Simulation summary

## SnCd₄Se₅ in I4̄, #82, under biaxial strain of +3% in the (001) plane
LDA results
V/N: 30 A^3/atom

## NiPd₅Ag₂ in P2/m, #10
r2SCAN results
electronic DOS in a window of about ±0.2 eV centered on the Fermi energy: 0.760 states/eV per atom
spin polarization around the Fermi energy: -44.22 %
highest spin moment of any atom: 1.274 μB